First-principles data

r²SCAN predicts that crystalline Ta on a-HfSiO4, with 7 O/nm² at the interface (remark: a learned potential made the glass; this method failed its lab check) has a metal gate effective work function of 4.080 eV.
r²SCAN gives Hf3Si2 deposited on BeTe (110) an interfacial energy γ of 1.06 J m-2.
r2SCAN+rVV10 predicts that P-6m2 NbN(10-12) on Fm-3m ScSb(100) has an ideal work of separation of 3.01 J m-2, a shortest distance across the interface of 2.15 Å and a work function of NbN minus that of ScSb of -0.13 eV.
r2SCAN+rVV10 gives YScO3 (001) [Pnma] covered by NbN (100) [Fm-3m] (remark: this method failed a lab check: work of separation) an ideal work of separation of 2.24 J m-2.
r²SCAN predicts that amorphous Lu2O3 on Ge (remark: a learned potential made the glass; this method failed its lab check) has a volumetric mass density of the gate dielectric of 9.266 g/cm3 and an electronic contribution to the insulator's dielectric constant of 3.665.
r2SCAN+rVV10 predicts that InSe (0001) [P63/mmc] covered by ScAl3 (100) [Pm-3m] has a shortest distance across the interface of 2.42 Å and an interface dipole potential of -1.14 eV.
r2SCAN+rVV10 with HSE06 band edges gives a TaN (10-10) [P-62m]/BaZnO2 (0001) [P3121] stack (remark: this method failed a lab check: a barrier's change between two metals on one substrate) a φ_Bn of 0.54 eV and a φ_Bp of 3.44 eV.
r²SCAN predicts that YZn12 deposited on AlGaN2 (10-10) has an interfacial energy γ of 1.23 J m-2.
r2SCAN+rVV10 gives Pnma Mg2SiO4(101) on P63/mmc YCuO2(11-20) an ideal work of separation of 1.97 J m-2, a shortest distance across the interface of 2.00 Å and an interface dipole potential of -0.36 eV.
r2SCAN+rVV10 with HSE06 band edges gives Cu2S (101) [P43212]/PbTiO3 (100) [Pm-3m] a VBO (Cu2S − PbTiO3) of 1.75 eV and a CBO (Cu2S − PbTiO3) of 0.36 eV.
r2SCAN+rVV10 gives the Hf-terminated SrHfO3 (010) (orthorhombic perovskite structure)–Mo (110) interface a film–substrate separation of 1.90 Å.
a dielectric-dependent hybrid + SOC predicts that LaScO3/BiLuO3 grown on BiLuO3(001) has a VBO (LaScO3 − BiLuO3) of -0.865 eV, a calculated E_g(LaScO3) of 5.973 eV and a calculated E_g(BiLuO3) of 3.557 eV.
r2SCAN+rVV10 gives the Ti-terminated PbTiO3 (100) (tetragonal perovskite structure)–Cr (110) interface a film–substrate separation of 1.43 Å.
r²SCAN predicts that Ge in place of Si at the interface of C54-TiSi2(311) on Si(111) (0.43×10¹⁴ per cm²) (remark: the contact is strongly strained; an idealized interface; this method failed its lab check) has a dopant segregation energy (interface minus Si bulk) of -0.07 eV and an E_interface − E_bulk(C54-TiSi2) of the dopant of -0.25 eV.
r2SCAN with HSE06 band edges gives crystalline Re3Mo on amorphous HfO2 with 7 O/nm² between them (remark: a learned potential made the glass; doubtful) a φ_Bp of 3.219 eV.
r2SCAN+rVV10 with HSE06 band edges gives InGaO3 (0001) [P63/mmc]/CeO2 (111) [Fm-3m] a VBO (InGaO3 − CeO2) of -0.41 eV and a CBO (InGaO3 − CeO2) of -0.59 eV.
r2SCAN+rVV10 gives Ca4Al6O13 (100) [I-43m] covered by BaTiO3 (100) [Amm2] an ideal work of separation of 1.61 J m-2 and a shortest distance across the interface of 1.81 Å.
HSE06 with r2SCAN's spin-orbit shift gives the PtTeSe/ZrSSe vdW heterojunction a calculated E_g(ZrSSe) of 1.376 eV and a calculated E_g(PtTeSe) of 1.131 eV.
r²SCAN gives Er3Si5 on Si(111), with segregated C an interfacial energy γ of 0.89 J m-2.
r2SCAN+rVV10 predicts that I-42d ZnGeP2(110) on P212121 GeF2(100) has an ideal work of separation of 0.54 J m-2, a shortest distance across the interface of 1.83 Å and an interface dipole potential of 0.40 eV.
r2SCAN+rVV10 predicts that Cmcm BaPd(010) on C2/m Sr2Ru3O10(110) has an ideal work of separation of 2.55 J m-2, a shortest distance across the interface of 2.12 Å and a work function of BaPd minus that of Sr2Ru3O10 of -3.46 eV.
r2SCAN with HSE06 band edges gives YRh2 deposited on 3C-SiC (110) (remark: this method failed its lab check) a φ_Bn of 0.65 eV and a φ_Bp of 1.57 eV.
r2SCAN+rVV10 gives the PdSe2/PtS2 vdW heterojunction an interlayer adhesion energy of 15.21 meV/Å², an interfacial distance of 3.204 Å and an interface dipole energy of -0.122 eV.
r2SCAN+rVV10 predicts that Pnma NiSi(111) on P-4m2 CdZnTe2(100) [zincblende (110)] has a shortest distance across the interface of 2.44 Å and an interface dipole potential of 0.09 eV.